Q: What does rev-vdW-DF2 give for SiH₂CH₃ on Ni/Si-terminated NiSi(111) with 1.7 preadsorbed CH₂CHCH₂ per nm² (surface cell area 1.16 nm²)?
A: The shortest bond from adsorbate Si to surface Si is 2.36 Å, the C-H bond length within the adsorbate is 1.10 Å, the C-Si bond length within the adsorbate is 1.89 Å and the Si-H bond length within the adsorbate is 1.50 Å.